GGA-PBEsol gives Sr3Ta2O8 (R-3m, #166) (+2% uniaxial strain along [1-100]) (remark: doubtful: the cells may differ in a second way, such as a distortion that only some of them made, so their differences needn't come from the stated change) a direction-averaged hole mass m_h (harmonic mean) of 2.569 m₀, a strain energy per atom of -0.884 meV/atom and a σ (uniaxial, tension positive) of 0.403 GPa.
PET-OMat-S (machine-learned potential) predicts that TaMoIrRh (Pmmm) has a formation energy per atom of -0.42 eV atom⁻¹.
PET-MAD-S 1.6 (machine-learned potential) gives Ge7S6Se (R-3) a VRH shear modulus G of 29.26 GPa, an aggregate Young's modulus Y (VRH) of 63.27 GPa, an elastic constant C11 of 58.45 GPa, an elastic constant C12 of 2.31 GPa, an elastic constant C13 of 10.82 GPa and an elastic constant C33 of 62.89 GPa.
r²SCAN gives Ni2CuIn2 (P-3m1) (+1.5% biaxial strain in the (0001) plane) a DOS within ~0.2 eV of E_F of 0.566 states/eV per atom, a strain energy per atom of 4.548 meV/atom and a ⟨σ_∥⟩ (tension positive) of 3.020 GPa.
r²SCAN+D3(BJ) predicts that Al3PAs2 (P-3m1, #164) (remark: doubtful) has a DOS within ~0.2 eV of E_F of 0.319 states/eV per atom.
LDA predicts that HgIrF6 (R-3, #148) (remark: doubtful: the smearing may have much effect on the result) has a magnetic moment per atom of 0.10 μ_B/atom.
GW (G₀W₀@PBEsol) predicts that CV2 (P-3m1, #164) has a computed band gap E_g of 0.00 eV. Experiment gives VC0.5 (alloy, orthorhombic, Pbcn) a band gap of 0 eV (a metal, no gap).
r²SCAN predicts that ilmenite-type zinc metastannate (+0.75% shear strain between [11-20] and [0001]) has a median optical excitation energy of 9.107 eV, a strain energy per atom of 0.070 meV/atom and a shear stress σ_s of 0.240 GPa.
r²SCAN gives GeSb3 (R-3m, #166) a formation energy per atom of 0.11 eV atom⁻¹.
BEEF-vdW predicts that CuGeF6 (P-3, #147) (remark: doubtful: it includes the strain energy of another functional's geometry) has an energy relative to the ordered R-3 structure of 167.8 meV/atom.
mBEEF gives Al8P2As4BiSb (I-42m, #121) a computed direct gap E_g,dir of 1.381 eV.
SevenNet-0 (machine-learned potential) gives SrTiPb2O6 (F-43m) (remark: without LO-TO splitting) a top zone-centre optical mode of 769 cm^-1.
GGA-PBEsol gives NbGa12 (Im-3) a K_0 of 78 GPa.
rev-vdW-DF2 gives Fe7Pt3PdNi3 (P4mm, #99) (on the lattice of Fe7Co3PdNi3) a computed band gap E_g of 0.00 eV.
HSE12 gives Sr2NiTaO6 (Fm-3m, #225) a magnetic moment per atom of 0.10 μ_B/atom.
r²SCAN predicts that Ba2FeNbO6 (P4/mmm) (P4/mmm order with 33% unlike pairs) has a mass per unit volume of 6.414 g/cm³ and a mean distance to the closest neighbouring atom of 2.149 Å.